r²SCAN gives zinc-blende ZnS a calculated lowest direct bandgap of 2.713 eV. Measurements on it find a band gap of 3.54 eV (β, 300 K).

r²SCAN predicts that 8H-carborundum (started as P63mc (form 1)) has a calculated lowest direct bandgap of 3.287 eV. In experiments on SiC (cubic, F-43m), the smallest direct gap is 6.0 eV (300 K).